First-principles data

2H-WS2 in P63/mmc, carriers: both | a thermal average over PBEsol's bands (fitted to HSE06's, with spin-orbit coupling) | electrons' conductivity mass on HSE06's bands 0.564 mₑ
Al5As3Se3 in Pmm2 | a thermal average over PBEsol's bands (fitted to HSE06's) | electrons' conductivity mass on HSE06's bands 0.391 mₑ